{"formula": "Cs2SbAs2", "sg": "Fmmm", "xc": "r²SCAN+rVV10", "ΔHf [eV atom⁻¹]": -0.55}